Simulation summary

Crystal  Space group  Case  Method  Remark  Result
Ti3Co5  P4/mmm  -  EAM (force field)  -  bulk modulus 143 GPa
Pb4MnSe2Te3  I4mm, tetragonal  +1.2% (001) biaxial strain  HSE06  not the ground state  volume 31.7 Å³/atom
Mg2SnZnO4  P2/m, monoclinic  pressure: 16 GPa  PBEsol  -  calculated band gap 0.16 eV
Nb4Mo2Co7  R3m, rhombohedral  -  BEEF-vdW  -  calculated band gap 0.00 eV
NbMnNiAl  F-43m  -  MACE-MPA-0 (machine-learned potential)  -  lowest optical phonon at the zone centre (negative if imaginary) 158.6 cm⁻¹
Mg6TiO8  Fm-3m, cubic  [001] axis strained uniaxially by +1%  CAM-B3LYP  -  lowest optical phonon at the zone centre (negative if imaginary) 185.0 cm⁻¹
Pt3Cu7  Cm, monoclinic  -  PET-OMat-S (machine-learned potential)  without LO-TO splitting  highest zone-center phonon 245 cm-1
YLuGe2O7  C2, monoclinic  -  r2SCAN  -  volume 13.9 Å³/atom
Ti3MnPt12  Im-3m, cubic  -  MACE-MPA-0 (machine-learned potential)  -  lowest optical phonon at the zone centre (negative if imaginary) 70.92 cm⁻¹
KWOsO6  P312, trigonal  -  SCAN  -  volume 15.3 Å³/atom
Ag3CuSn2  Amm2  -  OFR2  doubtful: it includes the strain energy of another functional's geometry  formation energy 0.09 eV/atom
C20H28Se4  P-1  -  HSE06+D3  -  volume 10.0 Å³/atom
TlIn4I5  R-3m  -  PBEsol0  -  calculated smallest direct gap 2.197 eV; shear modulus (Hill average) 6.81 GPa; Young's modulus (Hill average) 18.05 GPa; elastic constant C11 26.56 GPa; elastic constant C12 9.70 GPa; elastic constant C13 15.51 GPa
CaMn2Sb2  P-3m1, trigonal  -  WC  not the ground state; doubtful  volume 25.1 Å³/atom
Sc2CoAlGe  C2/m, monoclinic  -  PBEsol  -  calculated band gap 0.00 eV
Rb2LiAsF6  Fm-3m  -  M06-SX  -  calculated smallest direct gap 6.912 eV